{"formula": "Sc4Al3N7", "sg": "C2/m", "case": "neutral Al vacancy (site 2 of 2), 42-atom cell", "xc": "r²SCAN", "mean outward shift of the defect site's first shell of neighbours [Å]": 0.145, "largest shift of a host atom [Å]": 0.196}
{"formula": "monoclinic CdAl4P4S", "sg": "No. 8", "xc": "r2SCAN+D4", "remark": "doubtful", "mean electron mass [electron masses]": 0.35}
{"formula": "tetragonal Cu2ZnSnSe4", "sg": "No. 121", "case": "W_Cu, 1 out of 8", "xc": "vdW-DF2", "remark": "doubtful: it includes the strain energy of another functional's geometry", "substitution energy [eV]": 2.02}
{"formula": "cubic Fe3Ge", "sg": "No. 221", "case": "Ir_Ge, 1 out of 8", "xc": "HSE06", "density of states within about 0.4 eV of the Fermi level [states/eV per atom]": 0.417, "spin polarisation near the Fermi level [%]": -36.76, "net spin moment of the cell [μB]": 71.75, "largest spin moment on one atom [μB]": 3.177}
{"formula": "orthorhombic HfSnO4", "sg": "No. 47", "case": "neutral V_Sn (site 2 of 2), 24-atom simulation cell", "xc": "PBEsol", "mean outward shift of the defect site's first shell of neighbours [Å]": 0.123, "largest shift of a host atom [Å]": 0.146}
{"formula": "orthorhombic Pt5Zn2Al", "sg": "No. 55", "case": "Ag_Pt (next to 1 Al, 7 Pt and 4 Zn), 1 out of 20", "xc": "r²SCAN", "lattice constant a [Å]": 5.413, "lattice constant b [Å]": 10.66, "lattice constant c [Å]": 4.037, "mean distance from the doped site to its 12 nearest neighbours [Å]": 2.781, "change in volume per atom [%]": 0.368}
{"formula": "orthorhombic In2GaP2Sb", "sg": "No. 44", "xc": "PBEsol", "energy of formation [eV per atom]": -0.19}
{"formula": "tetragonal BaSe2S(100)", "sg": "No. 113", "case": "10.6 Å thick film", "xc": "r²SCAN", "electron affinity [eV]": 3.86}
{"formula": "trigonal Y4ZrSi3", "sg": "No. 162", "case": "vanadium dopant on a Zr site, 1 out of 4", "xc": "PBEsol", "substitution energy [eV]": 0.96}
{"formula": "CaLaIrCu", "sg": "Amm2", "case": "(010) surface, 10.1 Å film", "xc": "HSE06", "calculated band gap [eV]": 0.00}
{"formula": "trigonal ordered TaW0.5Mo0.5C2", "sg": "No. 156", "xc": "r²SCAN", "energy of formation [eV per atom]": -0.26}
{"formula": "Zr10Si7", "sg": "P-31m", "case": "W substituting for Zr (site 1 of 3), 1 in 30", "xc": "PBEsol", "density of states within about 0.4 eV of the Fermi level [states/eV per atom]": 0.551}
{"formula": "K5RbAu2Br4", "sg": "C2", "xc": "HSE06", "calculated band gap [eV]": 3.79}
{"formula": "hexagonal Mg14NbBi", "sg": "No. 187", "case": "neutral V_Mg (next to 1 Bi, 10 Mg and 1 Nb), 48-atom simulation cell", "xc": "LDA", "density of states within about 0.4 eV of the Fermi level [states/eV per atom]": 0.506}
{"formula": "trigonal BaLaPd2P2(11-20)", "sg": "No. 164", "case": "4.2 Å thick film", "xc": "PBEsol", "work function [eV]": 3.44}
{"formula": "monoclinic HfSSe", "sg": "No. 15", "xc": "LDA", "remark": "doubtful", "mean electron mass [electron masses]": 0.48}